germanium telluride (GeTe) [R-3m] by r2SCAN+rVV10 => net spin moment 0.0 μ_B/atom
beta-lithium aluminide [Fd-3m] by r2SCAN => net spin moment 0.0 μ_B/atom
Ga2 Li1 Na1 Te4 [I-4] by r2SCAN+rVV10 => net spin moment 0.0 μ_B/atom
Ge2 Hg1 O5 [Pbam] by HSE06 => net spin moment 0.0 μ_B/atom
Mg1 Ni1 O7 P2 [Cc] by r2SCAN+U (remark: the magnetic order is undecided) => net spin moment 0.2 μ_B/atom
C6 Nb5 Sc1 [P4/mmm] by r2SCAN => net spin moment 0.0 μ_B/atom
Ag3 In1 O6 [R-3m] by r2SCAN => net spin moment 0.0 μ_B/atom
Hf1 N4 O1 Ta2 [Cmcm] by r2SCAN => net spin moment 0.0 μ_B/atom